{"formula": "(11-20)-oriented Ga2In3P2Sb3 surface", "sg": "R3m", "case": "4.3-Å-thick slab", "xc": "DFT-HSE06", "theoretical E_gap [eV]": 1.94}
{"formula": "S8Se2Ta2W3", "sg": "Cm", "case": "2D sheet, 1-layer slab", "xc": "HSE06+D3(BJ)", "theoretical E_gap [eV]": 0.56}
{"formula": "zirconium chromium nitride Zr3Cr2N5", "sg": "C2/m", "case": "(100) slab, 13.1-Å-thick slab", "xc": "DFT-HSE06", "theoretical E_gap [eV]": 0.00}
{"formula": "Pb4SeSnTe4", "sg": "R-3m", "xc": "DFT-r2SCAN", "theoretical E_gap [eV]": 0.71}
{"formula": "(110)-oriented intermetallic RuSn4 surface", "sg": "Ccce", "case": "8.2-Å-thick slab", "xc": "DFT-HSE06", "theoretical E_gap [eV]": 0.00}
{"formula": "barium indium oxide Ba4InO", "sg": "I41/a", "xc": "DFT-HSE06", "theoretical E_gap [eV]": 0.00}
{"formula": "intermetallic V4WRu", "sg": "P4/mmm", "xc": "r²SCAN+SOC", "theoretical E_gap [eV]": 0.00}
{"formula": "intermetallic AlCu", "case": "thin (010)-oriented layer, around 8 Å in thickness, indices relative to the ordered structure's axes", "xc": "MS0", "theoretical E_gap [eV]": 0.00}
{"formula": "TaIr3", "sg": "R-3m", "case": "(0001) surface, 4.5 Å film", "xc": "DFT-HSE06", "theoretical E_gap [eV]": 0.00}
{"formula": "(001)-oriented intermetallic TaW5Mo6 surface", "sg": "Immm", "case": "20.1-Å-thick slab", "xc": "DFT-PBEsol", "theoretical E_gap [eV]": 0.00}
{"formula": "(010)-oriented intermetallic IrNi5 surface", "sg": "Amm2", "case": "6.4-Å-thick slab", "xc": "DFT-PBEsol", "theoretical E_gap [eV]": 0.00}
{"formula": "intermetallic In2FeRuGa2", "sg": "Amm2", "xc": "DFT-r2SCAN", "theoretical E_gap [eV]": 0.00}
{"formula": "MnTa2S6", "sg": "C2/m", "case": "sheet, 1 layer", "xc": "HSE06+D3(BJ)", "theoretical E_gap [eV]": 0.00}
{"formula": "(010)-oriented SeSnTe surface", "sg": "Pnma", "case": "8.1-Å-thick slab", "xc": "PBEsol+D3", "theoretical E_gap [eV]": 0.45}
{"formula": "TaNiCu", "sg": "P-6m2", "case": "(11-20) surface, 10.3 Å film", "xc": "WC", "theoretical E_gap [eV]": 0.00}
{"formula": "titanium silicide Ti8Si", "sg": "I4/mmm", "case": "(100) slab, 8.6-Å-thick slab", "xc": "WC", "theoretical E_gap [eV]": 0.00}
{"formula": "gold copper silicide Au2Cu8Si", "case": "thin (100)-oriented layer, around 13 Å in thickness, indices relative to the ordered structure's axes, outermost Au exchanged for Li", "xc": "DFT-PBEsol", "theoretical E_gap [eV]": 0.00}
{"formula": "(110)-oriented intermetallic ZrCoNiSn surface", "sg": "F-43m", "case": "11.0-Å-thick slab", "xc": "DFT-r2SCAN", "theoretical E_gap [eV]": 0.00}
{"formula": "lead zirconium oxide PbZrO3", "sg": "P21/c", "case": "(010) slab, 11.1-Å-thick slab", "xc": "DFT-r2SCAN", "theoretical E_gap [eV]": 3.27}
{"formula": "(0001)-oriented intermetallic NbNi3 surface", "sg": "P63/mmc", "case": "8.5-Å-thick slab", "xc": "DFT-HSE06", "theoretical E_gap [eV]": 0.00}
{"formula": "strontium copper arsenide SrCuAs", "sg": "P4/nmm", "xc": "DFT-PBEsol", "theoretical E_gap [eV]": 0.00}
{"formula": "zirconium gold germanide ZrAuGe2", "sg": "P4/nmm", "xc": "DFT-r2SCAN", "theoretical E_gap [eV]": 0.00}
{"formula": "rubidium potassium tin antimonide RbK2SnSb3", "sg": "Cm", "case": "(010) slab, 6.5-Å-thick slab", "xc": "HISS+SOC", "theoretical E_gap [eV]": 0.18}
{"formula": "lead tin bromide Pb2SnBr6", "sg": "C2/m", "xc": "GW (G0W0@r²SCAN)", "theoretical E_gap [eV]": 2.98}